Relaxed structures from a DFT study of interstitial H near the interface of HfSiO4 on Si(001)

They can include metastable forms and reference structures, such as a clean host or a free molecule. Learned potentials proposed many of the starting structures, and made any amorphous part.

A periodic cell (H5Hf19O88Si123, net moment 1 μB), relaxed in r2SCAN:
235
Lattice="10.8885 0 0 0 10.8885 0 -1.2979 0.0441 32.6726" pbc="T T T"
O 9.247 1.43 0.133
O 1.211 3.939 0.054
O 3.597 6.817 0.066
Si 0.255 5.224 0.447
Si 4.83 5.774 0.43
Si 5.631 10.246 0.434
Si 8.106 2.502 0.626
Si 7.438 8.651 0.61
Si 10.352 0.349 0.68
Si 2.286 2.885 0.736
Si 2.554 7.927 0.716
Si 9.333 4.182 1.722
Si 6.485 1.237 1.757
Si 6.458 6.874 1.782
Si 3.848 9.53 1.843
Si 3.85 4.15 1.894
Si 9.194 9.568 1.871
Si 1.047 1.413 2.033
Si 1.109 6.726 2.051
Si 5.196 2.684 3.14
Si 7.894 5.489 3.077
Si 10.563 8.172 3.211
Si 2.472 10.886 3.218
Si 7.86 0.023 3.269
Si 10.586 2.845 3.278
Si 5.13 8.15 3.268
Si 2.511 5.427 3.375
Si 6.57 4.085 4.486
Si 3.812 1.384 4.566
Si 9.23 1.422 4.589
Si 9.197 6.816 4.555
Si 1.087 9.524 4.557
Si 6.505 9.529 4.609
Si 1.086 4.1 4.675
Si 3.83 6.826 4.685
Si 5.15 0.021 5.947
Si 10.619 0.03 5.905
Si 7.884 2.767 5.941
Si 5.224 5.426 5.93
Si 10.582 5.487 5.949
Si 2.449 2.707 5.972
Si 2.43 8.195 5.974
Si 7.868 8.164 5.954
Si 1.079 1.353 7.326
Si 6.525 1.387 7.286
Si 3.829 4.091 7.287
Si 9.246 4.11 7.323
Si 1.06 6.834 7.308
Si 6.537 6.793 7.336
Si 9.257 9.549 7.266
Si 3.794 9.557 7.332
Si 7.891 0.012 8.625
Si 2.449 5.462 8.626
Si 2.435 0.013 8.706
Si -0.279 2.735 8.675
Si 5.178 2.74 8.652
Si 7.898 5.45 8.71
Si -0.288 8.199 8.652
Si 5.159 8.173 8.677
Si 3.83 1.397 10.018
Si 9.222 1.363 10.015
Si 1.113 4.108 10.009
Si 3.777 6.811 10.029
Si 9.263 6.844 10.032
Si 1.062 9.524 10.046
Si 6.551 9.542 10.015
Si 6.52 4.075 10.052
Si 5.193 0.031 11.36
Si 7.858 2.685 11.413
Si 2.502 2.778 11.374
Si -0.246 5.481 11.359
Si 5.144 5.453 11.382
Si 2.417 8.156 11.411
Si 7.9 8.186 11.403
Si -0.316 10.89 11.373
Si 1.112 1.377 12.621
Si 9.261 4.103 12.652
Si 6.514 6.808 12.729
Si 3.833 9.558 12.689
Si 6.489 1.337 12.837
Si 3.838 4.12 12.821
Si 1.074 6.8 12.816
Si 9.234 9.548 12.797
Si -0.205 2.761 13.928
Si 2.451 0.036 13.989
Si 7.863 5.386 14.027
Si 5.138 8.181 14.05
Si 5.159 2.734 14.226
Si 2.481 5.483 14.197
Si -0.316 8.167 14.161
Si 7.854 10.857 14.202
Si 9.334 1.447 15.271
Si 1.077 4.044 15.418
Si 9.082 6.813 15.418
Si 1.166 9.562 15.388
Si 3.679 1.368 15.491
Si 3.872 6.888 15.545
Si 6.611 4.059 15.558
Si 6.859 9.733 16.102
Si -0.11 0.195 16.592
Si -0.493 5.303 16.574
Si 5.613 5.846 16.7
Si 8.372 2.96 16.781
Si 2.754 8.55 16.824
Si 2.032 2.447 16.887
Si 7.311 7.49 16.897
Si 4.915 10.827 16.862
O 9.375 4.195 17.235
H 7.771 10.325 17.155
O 0.915 1.277 17.352
O 3.855 9.666 17.54
H 10.042 10.328 17.629
O 0.31 6.195 17.667
O 5.281 0.916 18.135
O 8.207 2.054 18.097
H 5.213 5.481 18.082
O 2.077 8.218 18.278
O 2.377 2.98 18.377
O 7.63 7.447 18.509
Hf 0.567 7.183 19.305
Si 4.744 1.032 19.643
O 3.117 0.659 19.665
O -0.33 0.467 19.839
O 9.89 8.574 19.77
Hf 3.18 9.428 19.894
Hf 8.821 1.735 19.957
Hf 1.5 2.116 19.994
O 9.812 5.895 20.021
O 4.143 7.748 20.1
O -0.135 3.272 20.153
O 7.497 0.394 20.3
O 5.066 2.464 20.288
O 4.318 5.062 20.266
O 1.93 6.268 20.316
O 1.25 9.226 20.331
Hf 8.232 7.285 20.378
O 8.305 3.652 20.451
Si -0.25 9.855 20.504
O 5.184 10.551 20.469
Si 9.697 4.399 20.731
Si 3.497 6.386 20.74
Si 4.212 3.645 21.039
O 2.668 3.201 21.11
O 7.576 8.99 21.269
Si 6.606 10.369 21.437
O 7.031 6.227 21.673
O 1.364 0.966 21.899
O 9.315 1.671 22.11
O 3.148 9.772 22.057
O -0.642 9.914 22.068
O 9.934 4.737 22.309
O 3.589 6.586 22.321
O 9.276 7.369 22.364
O 4.867 3.909 22.53
O 5.716 9.253 22.606
Si 2.647 0.308 22.72
O 6.897 0.573 22.652
O 3.817 1.365 22.925
Si 8 1.674 23.124
Si 9.641 6.041 23.237
Hf 7.323 8.013 23.2
Hf -0.202 0.403 23.317
Hf 6.536 5.048 23.343
Hf 4.11 8.204 23.327
O 7.31 3.114 23.372
O 5.714 6.975 23.905
O 2.061 8.001 24.028
O 8.232 5.906 24.073
O 1.835 10.908 24.108
Hf 4.56 2.686 24.212
O 0.028 6.185 24.195
O 8.885 1.001 24.354
O 7.82 9.149 24.667
Si 1.329 6.823 24.889
O 5.666 1.303 25.021
O -0.25 10.025 24.957
O 5.61 4.388 25.182
O 2.431 5.67 25.218
O 3.96 9.218 25.167
O 2.996 3.116 25.338
Hf 1.731 9.437 25.727
Hf 8.848 10.327 25.799
Si 2.515 4.395 26.213
O 0.952 7.683 26.21
Si 5.9 1.097 26.584
Si 4.521 9.267 26.692
O 7.437 0.686 26.924
O 1.055 4.282 26.936
O -1.063 1.182 26.951
O 5.646 8.161 27.063
O 5.056 10.727 27.088
Hf 5.702 4.422 27.221
O 1.199 10.633 27.222
O 5.608 2.493 27.308
O 8.972 9.176 27.406
O 3.576 4.614 27.452
O 3.153 9.099 27.526
O 7.621 4.713 27.738
Si 0.202 0.781 27.82
O 1.127 2.019 28.395
O 5.184 6.144 28.647
Si 5.796 7.651 28.621
Hf 8.401 1.1 28.681
Hf 0.594 4.096 28.783
O 9.564 3.208 28.892
Si 8.468 8.893 28.905
Si 8.642 4.601 28.988
O 7.38 7.679 28.998
O 3.537 0.849 29.055
O -0.928 5.613 29.057
O -0.594 0.305 29.185
O 5.245 3.809 29.546
O 7.835 10.269 29.47
Si 2.309 1.698 29.574
O 1.616 5.718 29.641
O 4.904 8.57 29.587
Hf 3.674 5.047 29.698
Hf 3.344 9.78 29.658
O 7.167 2.077 29.787
O -1.09 8.511 29.819
O 2.405 3.31 29.894
O 1.613 8.773 29.922
O 7.718 4.556 30.332
Si 6.543 3.403 30.431
Hf 0.174 7.019 30.393
O 1.577 0.668 30.603
Hf 0.195 10.101 30.735
O 3.981 5.387 31.586
O 3.849 10.265 31.558
O -0.952 6.1 31.717
H 6.566 8.29 31.914
O 6.109 3.194 31.965
O -1.043 10.792 32.039
O 0.403 8.425 32.056
H 1.694 2.224 32.321

A periodic cell (H5Hf19O88Si123, charge +1), relaxed in r2SCAN:
235
Lattice="10.8885 0 0 0 10.8885 0 -1.2979 0.0441 32.6726" pbc="T T T"
O 9.249 1.436 0.128
O 1.215 3.939 0.05
O 3.602 6.819 0.065
Si 0.259 5.224 0.444
Si 4.834 5.776 0.428
Si 5.638 10.249 0.439
Si 8.108 2.506 0.623
Si 7.443 8.652 0.605
Si 10.352 0.355 0.679
Si 2.29 2.885 0.729
Si 2.559 7.927 0.717
Si 9.338 4.183 1.719
Si 6.491 1.239 1.754
Si 6.464 6.876 1.777
Si 3.853 9.53 1.842
Si 3.854 4.149 1.887
Si 9.198 9.57 1.865
Si 1.051 1.416 2.029
Si 1.114 6.724 2.049
Si 5.202 2.686 3.133
Si 7.9 5.491 3.071
Si 10.569 8.174 3.203
Si 2.477 10.887 3.211
Si 7.867 0.024 3.263
Si 10.591 2.848 3.273
Si 5.137 8.151 3.265
Si 2.518 5.426 3.369
Si 6.576 4.086 4.477
Si 9.204 6.818 4.546
Si 1.093 9.523 4.548
Si 3.819 1.385 4.555
Si 9.238 1.423 4.582
Si 6.513 9.531 4.603
Si 1.093 4.1 4.667
Si 3.836 6.825 4.679
Si 5.158 0.024 5.938
Si 10.626 0.029 5.895
Si 7.891 2.768 5.931
Si 5.232 5.426 5.921
Si 10.589 5.489 5.938
Si 7.877 8.166 5.944
Si 2.459 2.707 5.959
Si 2.436 8.195 5.964
Si 1.092 1.35 7.31
Si 6.531 1.391 7.277
Si 3.836 4.091 7.276
Si 9.255 4.111 7.309
Si 1.066 6.835 7.298
Si 6.546 6.795 7.323
Si 9.265 9.548 7.258
Si 3.803 9.557 7.318
Si 7.896 0.011 8.613
Si 5.186 2.744 8.644
Si 2.457 5.463 8.612
Si -0.28 8.199 8.647
Si -0.264 2.736 8.651
Si 7.91 5.454 8.695
Si 5.168 8.174 8.66
Si 2.445 10.898 8.691
Si 3.838 1.393 10.003
Si 9.241 1.362 9.985
Si 1.121 4.108 9.991
Si 6.527 4.089 10.037
Si 3.788 6.812 10.011
Si 9.268 6.844 10.026
Si 1.08 9.519 10.036
Si 6.557 9.538 10.004
Si 5.195 0.025 11.348
Si -0.234 5.479 11.345
Si -0.308 10.884 11.348
Si 7.884 2.697 11.369
Si 2.512 2.777 11.352
Si 5.162 5.476 11.375
Si 2.436 8.153 11.404
Si 7.899 8.182 11.398
Si 1.107 1.386 12.589
Si 9.257 4.115 12.635
Si 3.853 9.539 12.693
Si 6.54 1.33 12.776
Si 3.851 4.123 12.784
Si 1.088 6.79 12.802
Si 6.505 6.83 12.75
Si 9.25 9.542 12.776
Si -0.243 2.731 13.899
Si 2.406 10.894 13.949
Si 7.87 5.401 14.023
Si 5.258 2.78 14.142
Si -0.306 8.155 14.141
Si 5.179 8.239 14.143
Si 2.518 5.484 14.182
Si 7.857 10.84 14.18
Si 3.913 1.219 15.258
Si 9.3 1.432 15.269
Si 1.022 4.085 15.336
Si 9.093 6.822 15.421
Si 1.158 9.538 15.392
Si 6.64 4.076 15.572
Si 3.871 6.872 15.565
Si 6.569 9.459 15.686
H 3.158 2.078 16.376
Si -0.155 0.16 16.559
Si -0.503 5.32 16.581
Si 5.637 5.86 16.717
Si 8.379 2.949 16.794
Si 2.737 8.526 16.837
Si 4.962 10.737 16.837
Si 7.342 7.519 16.896
Si 1.724 2.634 17.017
O 9.409 4.17 17.236
O 0.885 1.263 17.279
O 3.852 9.649 17.502
H 9.988 10.329 17.619
O 0.328 6.176 17.675
O 5.293 0.856 18.09
O 8.219 2.033 18.101
H 5.264 5.489 18.105
O 2.045 8.242 18.289
O 2.161 3.09 18.467
O 7.633 7.534 18.505
Hf 0.556 7.183 19.318
O 3.094 0.691 19.616
Si 4.731 1.03 19.602
O 9.891 8.584 19.781
O -0.328 0.473 19.863
Hf 8.803 1.733 19.987
O 9.786 5.898 20.017
Hf 3.169 9.45 19.953
Hf 1.464 2.118 20.147
O 4.115 7.756 20.091
O 5.043 2.478 20.217
O -0.161 3.272 20.219
O 7.456 0.407 20.299
O 4.303 5.065 20.257
O 1.915 6.268 20.326
O 8.276 3.652 20.445
Hf 8.217 7.308 20.392
O 1.244 9.23 20.365
Si -0.256 9.857 20.531
O 5.15 10.566 20.467
Si 9.657 4.411 20.748
Si 3.485 6.39 20.744
Si 4.232 3.65 21.038
O 2.69 3.207 21.17
O 7.567 9.013 21.278
Si 6.58 10.381 21.451
O 7.028 6.24 21.669
O 1.365 0.965 21.955
O 9.301 1.661 22.121
O 3.136 9.782 22.081
O -0.649 9.919 22.091
O 9.886 4.752 22.321
O 3.59 6.586 22.321
O 9.27 7.389 22.358
O 4.91 3.895 22.515
O 5.698 9.261 22.602
O 6.878 0.591 22.658
Si 2.652 0.306 22.781
O 3.823 1.362 22.947
Si 7.994 1.675 23.144
Si 9.631 6.068 23.244
Hf 7.318 8.028 23.212
Hf -0.215 0.385 23.37
O 7.33 3.126 23.394
Hf 6.544 5.052 23.363
Hf 4.11 8.194 23.351
O 5.711 6.982 23.912
O 2.067 8.001 24.043
O 8.224 5.951 24.084
Hf 4.575 2.695 24.227
O 0.03 6.199 24.181
O 1.831 10.906 24.157
O 8.877 0.995 24.37
O 7.798 9.169 24.672
Si 1.331 6.817 24.894
O 5.678 1.309 25.027
O -0.264 10.008 24.981
O 5.611 4.4 25.178
O 2.428 5.658 25.206
O 3.969 9.218 25.175
O 3.004 3.112 25.341
Hf 1.741 9.418 25.77
Hf 8.836 10.32 25.832
Si 2.514 4.391 26.214
O 0.954 7.663 26.223
Si 5.898 1.104 26.595
Si 4.529 9.271 26.701
O 7.432 0.688 26.941
O 1.053 4.279 26.933
O -1.068 1.169 26.957
O 5.656 8.17 27.074
O 5.049 10.736 27.091
Hf 5.7 4.434 27.236
O 5.602 2.505 27.304
O 1.181 10.61 27.253
O 3.573 4.621 27.45
O 8.958 9.158 27.419
O 3.152 9.097 27.522
O 7.619 4.722 27.742
Si 0.194 0.777 27.835
O 1.126 2.018 28.391
O 5.175 6.152 28.649
Si 5.793 7.656 28.635
Hf 8.396 1.106 28.701
Hf 0.591 4.097 28.782
O 9.559 3.21 28.893
Si 8.46 8.89 28.926
O 3.542 0.853 29.05
Si 8.641 4.606 28.992
O 7.373 7.677 29.023
O -0.928 5.615 29.057
O -0.603 0.316 29.202
O 5.247 3.819 29.538
O 7.83 10.27 29.48
Si 2.312 1.699 29.568
O 1.614 5.718 29.639
O 4.895 8.578 29.59
Hf 3.666 5.052 29.701
Hf 3.34 9.791 29.673
O 7.157 2.082 29.794
O -1.09 8.514 29.829
O 2.403 3.311 29.89
O 1.614 8.77 29.926
O 7.717 4.56 30.335
Si 6.538 3.413 30.434
Hf 0.176 7.02 30.395
O 1.586 0.659 30.593
Hf 0.196 10.099 30.741
O 3.983 5.386 31.586
O 3.851 10.273 31.564
O -0.951 6.102 31.717
H 6.569 8.293 31.909
O 6.103 3.204 31.968
O -1.039 10.796 32.042
O 0.404 8.427 32.06
H 1.697 2.223 32.313

A periodic cell (H5Hf19O88Si123, charge +1), relaxed in r2SCAN:
235
Lattice="10.8885 0 0 0 10.8885 0 -1.2979 0.0441 32.6726" pbc="T T T"
O 1.21 3.939 0.048
O 9.242 1.432 0.129
O 3.596 6.818 0.067
Si 0.254 5.223 0.445
Si 4.829 5.776 0.434
Si 5.635 10.248 0.44
Si 8.103 2.503 0.624
Si 7.438 8.649 0.605
Si 10.348 0.351 0.678
Si 2.285 2.885 0.729
Si 2.555 7.927 0.718
Si 9.333 4.18 1.718
Si 6.486 1.236 1.757
Si 6.46 6.874 1.78
Si 3.85 9.529 1.843
Si 3.849 4.147 1.889
Si 9.195 9.566 1.863
Si 1.047 1.413 2.026
Si 1.11 6.723 2.049
Si 5.196 2.683 3.135
Si 7.895 5.487 3.071
Si 10.564 8.171 3.203
Si 2.472 10.885 3.211
Si 7.864 0.02 3.262
Si 10.586 2.844 3.272
Si 5.133 8.148 3.265
Si 2.513 5.424 3.37
Si 6.571 4.082 4.478
Si 9.198 6.813 4.545
Si 1.089 9.52 4.548
Si 3.813 1.381 4.557
Si 9.234 1.418 4.581
Si 6.511 9.526 4.601
Si 1.088 4.096 4.666
Si 3.832 6.821 4.678
Si 5.155 0.018 5.933
Si 10.622 0.026 5.895
Si 7.886 2.762 5.93
Si 5.226 5.421 5.921
Si 10.583 5.484 5.936
Si 7.872 8.161 5.944
Si 2.451 2.703 5.961
Si 2.432 8.191 5.963
Si 1.084 1.347 7.313
Si 6.527 1.383 7.274
Si 3.831 4.085 7.277
Si 9.25 4.105 7.306
Si 1.062 6.827 7.295
Si 6.541 6.788 7.324
Si 9.262 9.542 7.256
Si 3.803 9.552 7.313
Si 5.181 2.735 8.64
Si 2.449 5.455 8.613
Si -0.282 8.193 8.642
Si 7.892 10.893 8.609
Si -0.274 2.732 8.656
Si 7.904 5.444 8.693
Si 5.161 8.166 8.66
Si 2.448 10.895 8.685
Si 3.832 1.391 10.005
Si 9.226 1.359 9.989
Si 1.115 4.1 9.996
Si 6.523 4.075 10.034
Si 3.779 6.804 10.009
Si 9.268 6.833 10.018
Si 1.087 9.513 10.021
Si 6.553 9.534 9.998
Si 5.194 0.02 11.345
Si -0.242 5.471 11.348
Si -0.289 10.889 11.324
Si 7.865 2.686 11.386
Si 2.505 2.771 11.362
Si 5.145 5.45 11.363
Si 2.429 8.147 11.403
Si 7.897 8.173 11.383
Si 1.111 1.369 12.604
Si 9.261 4.092 12.638
Si 6.511 6.793 12.716
Si 3.84 9.547 12.682
Si 9.284 9.529 12.727
Si 6.496 1.335 12.803
Si 3.843 4.115 12.802
Si 1.088 6.78 12.802
Si -0.216 2.744 13.917
Si 7.855 5.369 14.013
Si 2.43 10.896 13.971
Si -0.306 8.152 14.131
Si 5.151 8.19 14.088
Si 7.93 10.867 14.113
Si 5.186 2.746 14.202
Si 2.488 5.465 14.197
Si 9.327 1.442 15.285
Si 3.601 1.454 15.416
Si 1.05 4.047 15.411
Si 9.094 6.794 15.386
Si 1.143 9.546 15.383
Si 6.758 9.277 15.458
Si 6.613 4.059 15.568
Si 3.859 6.867 15.566
H 6.047 10.403 16.401
Si -0.138 0.17 16.59
Si -0.497 5.306 16.583
Si 5.615 5.839 16.721
Si 8.362 2.957 16.794
Si 2.72 8.537 16.827
Si 4.667 0.111 16.916
Si 1.966 2.461 16.899
Si 7.354 7.45 16.904
O 9.366 4.197 17.239
O 0.895 1.25 17.333
O 3.86 9.674 17.467
H 9.983 10.314 17.618
O 0.302 6.214 17.662
O 8.201 2.033 18.096
H 5.248 5.481 18.114
O 5.243 0.947 18.168
O 2.053 8.269 18.293
O 2.342 2.959 18.387
O 7.65 7.53 18.5
Hf 0.558 7.197 19.314
O 3.106 0.656 19.679
Si 4.726 1.045 19.703
O 9.887 8.587 19.783
O -0.331 0.467 19.854
Hf 8.813 1.733 19.975
Hf 1.483 2.128 20.044
O 9.797 5.904 20.014
Hf 3.164 9.441 20.009
O 4.141 7.76 20.074
O -0.144 3.284 20.16
O 7.472 0.404 20.309
O 5.055 2.478 20.323
O 4.318 5.071 20.275
O 1.934 6.28 20.302
O 8.295 3.655 20.435
Hf 8.224 7.299 20.4
O 1.235 9.213 20.39
Si -0.263 9.86 20.536
O 5.171 10.56 20.502
Si 9.68 4.409 20.729
Si 3.5 6.402 20.734
O 2.661 3.223 21.129
Si 4.206 3.668 21.072
O 7.577 9.004 21.287
Si 6.603 10.376 21.468
O 7.028 6.238 21.673
O 1.366 0.974 21.921
O 9.306 1.68 22.111
O 3.144 9.792 22.1
O -0.662 9.931 22.094
O 9.914 4.745 22.305
O 3.589 6.621 22.311
O 9.278 7.378 22.353
O 4.861 3.933 22.557
O 5.714 9.256 22.621
O 6.896 0.585 22.671
Si 2.646 0.335 22.765
O 3.818 1.39 22.933
Si 8.001 1.686 23.138
Si 9.644 6.054 23.235
Hf 7.332 8.02 23.223
Hf -0.206 0.411 23.352
O 7.316 3.128 23.379
Hf 6.538 5.052 23.37
Hf 4.124 8.201 23.372
O 5.718 6.979 23.927
O 2.074 8.011 24.047
O 1.831 0.046 24.145
O 8.235 5.937 24.075
Hf 4.557 2.703 24.249
O 0.039 6.199 24.177
O 8.89 1.02 24.366
O 7.819 9.172 24.67
Si 1.33 6.831 24.897
O 5.653 1.3 25.034
O -0.255 10.032 24.972
O 5.613 4.396 25.19
O 2.428 5.675 25.221
O 3.968 9.241 25.183
O 2.986 3.123 25.356
Hf 1.737 9.438 25.76
Hf 8.845 10.341 25.824
Si 2.506 4.406 26.228
O 0.942 7.686 26.217
Si 5.894 1.104 26.6
Si 4.525 9.275 26.711
O 7.437 0.707 26.932
O 1.044 4.298 26.945
O -1.064 1.185 26.958
O 5.643 8.161 27.07
O 5.067 10.727 27.116
Hf 5.697 4.433 27.249
O 1.187 10.63 27.245
O 5.588 2.504 27.306
O 8.963 9.178 27.413
O 3.569 4.63 27.46
O 3.146 9.105 27.527
O 7.616 4.718 27.749
Si 0.198 0.79 27.834
O 1.128 2.029 28.397
Si 5.793 7.659 28.634
Hf 8.398 1.113 28.697
O 5.179 6.153 28.66
Hf 0.588 4.104 28.794
O 9.558 3.213 28.904
Si 8.462 8.9 28.917
Si 8.638 4.607 29.001
O 7.376 7.686 29.01
O 3.54 0.86 29.055
O -0.932 5.619 29.065
O -0.6 0.321 29.199
O 5.243 3.82 29.541
O 7.831 10.278 29.476
Si 2.312 1.707 29.575
O 1.611 5.725 29.648
O 4.898 8.584 29.588
Hf 3.664 5.058 29.709
Hf 3.341 9.796 29.672
O 7.154 2.086 29.79
O -1.09 8.52 29.823
O 2.402 3.318 29.901
O 1.614 8.778 29.929
O 7.712 4.562 30.342
Si 6.534 3.413 30.436
Hf 0.171 7.026 30.4
O 1.584 0.667 30.598
Hf 0.196 10.105 30.739
O 3.984 5.387 31.593
O 3.849 10.275 31.564
O -0.956 6.106 31.72
H 6.562 8.288 31.909
O 6.096 3.199 31.968
O -1.044 10.796 32.039
O 0.4 8.429 32.061
H 1.694 2.223 32.315

A periodic cell (H5Hf19O88Si123, charge -1), relaxed in r2SCAN:
235
Lattice="10.8885 0 0 0 10.8885 0 -1.2979 0.0441 32.6726" pbc="T T T"
O 9.255 1.433 0.132
O 1.213 3.942 0.057
O 3.597 6.818 0.058
Si 4.832 5.777 0.428
Si 5.635 10.249 0.436
Si 0.259 5.228 0.451
Si 8.114 2.504 0.628
Si 7.441 8.654 0.617
Si 10.359 0.351 0.683
Si 2.289 2.89 0.743
Si 2.559 7.928 0.719
Si 9.335 4.187 1.728
Si 6.488 1.243 1.758
Si 6.458 6.877 1.786
Si 3.851 9.534 1.845
Si 3.853 4.157 1.898
Si 9.199 9.573 1.876
Si 1.05 1.417 2.037
Si 1.111 6.731 2.054
Si 5.199 2.691 3.145
Si 7.895 5.494 3.084
Si 10.566 8.178 3.219
Si 2.475 10.889 3.225
Si 7.863 0.03 3.273
Si 10.588 2.85 3.285
Si 5.132 8.155 3.275
Si 2.513 5.434 3.381
Si 6.569 4.091 4.495
Si 3.814 1.391 4.572
Si 9.231 1.429 4.597
Si 9.197 6.822 4.563
Si 1.088 9.53 4.568
Si 6.508 9.537 4.615
Si 1.086 4.107 4.682
Si 3.829 6.833 4.695
Si 10.618 0.037 5.916
Si 5.223 5.434 5.941
Si 5.153 0.029 5.955
Si 2.45 2.714 5.98
Si 7.884 2.774 5.951
Si 10.581 5.493 5.96
Si 2.431 8.203 5.988
Si 7.87 8.174 5.963
Si 1.08 1.362 7.336
Si 6.525 1.395 7.299
Si 3.827 4.098 7.3
Si 9.241 4.12 7.335
Si 1.057 6.842 7.322
Si 6.535 6.806 7.345
Si 3.796 9.569 7.344
Si 9.257 9.556 7.283
Si 7.887 0.02 8.643
Si 2.446 5.472 8.64
Si 2.433 0.02 8.718
Si -0.283 2.743 8.685
Si 5.177 2.749 8.666
Si 7.898 5.47 8.721
Si -0.286 8.208 8.675
Si 5.16 8.185 8.692
Si 3.826 1.402 10.032
Si 9.229 1.365 10.028
Si 1.106 4.118 10.022
Si 3.774 6.824 10.042
Si 6.555 9.544 10.039
Si 6.514 4.099 10.058
Si 9.249 6.867 10.058
Si 1.062 9.539 10.068
Si 5.191 0.036 11.376
Si 7.852 2.7 11.401
Si 2.496 2.788 11.383
Si -0.252 5.498 11.372
Si 5.14 5.473 11.4
Si 2.423 8.174 11.437
Si -0.344 10.867 11.401
Si 7.922 8.23 11.452
Si 1.104 1.369 12.609
Si 9.247 4.114 12.653
Si 6.509 6.833 12.74
Si 3.844 9.557 12.73
Si 6.47 1.384 12.822
Si 3.818 4.141 12.832
Si 1.049 6.831 12.834
Si 9.139 9.668 12.895
Si -0.214 2.756 13.909
Si 2.439 0.046 14.004
Si 7.849 5.397 14.032
Si -0.36 8.219 14.142
Si 5.187 8.219 14.138
Si 5.141 2.746 14.232
Si 2.451 5.494 14.2
Si 7.639 0.176 14.476
Si 9.371 1.481 15.323
Si 1.056 4.032 15.414
Si 9.095 6.816 15.417
Si 1.155 9.562 15.402
H 6.62 1.083 15.493
Si 3.685 1.371 15.499
Si 6.609 4.044 15.554
Si 3.865 6.863 15.55
Si 6.521 9.4 15.733
Si -0.094 0.206 16.626
Si -0.498 5.304 16.577
Si 5.612 5.816 16.71
Si 8.381 2.986 16.795
Si 2.76 8.54 16.812
Si 4.95 10.796 16.806
Si 2.04 2.444 16.878
Si 7.315 7.463 16.888
O 9.35 4.244 17.285
O 0.936 1.275 17.427
O 3.838 9.668 17.558
H 10.003 10.352 17.636
O 0.328 6.189 17.665
O 5.364 0.831 18.114
O 8.21 2.068 18.111
H 5.213 5.436 18.087
O 2.094 8.192 18.278
O 2.403 3.006 18.359
O 7.631 7.488 18.509
Hf 0.586 7.17 19.297
O 3.153 0.652 19.629
Si 4.787 1.004 19.601
O -0.32 0.46 19.838
O 9.913 8.563 19.771
Hf 3.2 9.413 19.823
Hf 8.836 1.736 19.948
Hf 1.515 2.091 19.931
O 9.821 5.888 20.016
O -0.119 3.259 20.139
O 4.152 7.735 20.107
O 5.093 2.447 20.24
O 7.52 0.387 20.302
O 4.326 5.049 20.258
O 1.937 6.253 20.326
O 1.277 9.236 20.312
Hf 8.249 7.285 20.358
O 8.323 3.647 20.47
Si -0.226 9.848 20.495
O 5.206 10.537 20.465
Si 9.721 4.39 20.723
Si 3.506 6.371 20.738
Si 4.227 3.615 21.001
O 2.69 3.159 21.075
O 7.596 8.983 21.267
Si 6.623 10.363 21.429
O 7.043 6.224 21.662
O 1.378 0.952 21.881
O 3.168 9.758 22.044
O 9.334 1.665 22.115
O -0.619 9.9 22.062
O 9.971 4.731 22.301
O 3.606 6.566 22.323
O 9.289 7.359 22.365
O 4.886 3.882 22.499
O 5.736 9.245 22.604
Si 2.661 0.291 22.695
O 6.912 0.563 22.65
O 3.829 1.35 22.918
Si 8.013 1.666 23.12
Si 9.655 6.028 23.23
Hf 7.336 8.002 23.188
Hf -0.184 0.4 23.297
Hf 6.542 5.045 23.314
Hf 4.115 8.203 23.3
O 7.314 3.101 23.371
O 5.728 6.964 23.892
O 2.066 7.994 24.017
O 8.243 5.877 24.059
O 1.85 10.898 24.091
Hf 4.579 2.673 24.185
O 0.034 6.177 24.201
O 8.896 0.992 24.353
O 7.838 9.128 24.667
Si 1.338 6.818 24.884
O -0.234 10.022 24.95
O 5.679 1.296 25.014
O 5.619 4.382 25.171
O 2.442 5.667 25.214
O 3.969 9.205 25.159
O 3.017 3.113 25.321
Hf 1.741 9.436 25.708
Hf 8.863 10.318 25.784
Si 2.533 4.386 26.2
O 0.966 7.682 26.204
Si 5.912 1.091 26.576
Si 4.529 9.26 26.683
O 7.449 0.675 26.919
O -1.05 1.179 26.948
O 1.074 4.27 26.93
O 5.657 8.158 27.057
O 5.065 10.721 27.079
Hf 5.714 4.415 27.201
O 1.217 10.635 27.208
O 5.626 2.486 27.304
O 3.592 4.606 27.442
O 8.99 9.176 27.403
O 3.166 9.093 27.524
O 7.634 4.709 27.728
Si 0.215 0.775 27.813
O 1.137 2.014 28.396
O 5.197 6.138 28.64
Si 5.808 7.646 28.614
Hf 8.415 1.092 28.672
Hf 0.607 4.094 28.776
O 9.577 3.204 28.884
Si 8.482 8.889 28.899
Si 8.653 4.597 28.979
O 7.393 7.675 28.988
O 3.543 0.843 29.058
O -0.916 5.609 29.051
O -0.58 0.294 29.177
O 5.256 3.802 29.546
O 7.847 10.263 29.466
Si 2.316 1.694 29.576
O 1.627 5.715 29.634
O 4.917 8.561 29.584
Hf 3.689 5.042 29.694
Hf 3.358 9.772 29.655
O 7.183 2.073 29.78
O -1.078 8.504 29.817
O 2.415 3.307 29.89
O 1.625 8.773 29.922
O 7.73 4.552 30.322
Si 6.557 3.398 30.426
Hf 0.187 7.015 30.396
O 1.581 0.672 30.609
Hf 0.203 10.1 30.739
O 3.984 5.39 31.582
O 3.858 10.259 31.554
O -0.942 6.099 31.715
H 6.568 8.294 31.92
O 6.123 3.192 31.959
O -1.038 10.794 32.037
O 0.408 8.426 32.054
H 1.698 2.233 32.324
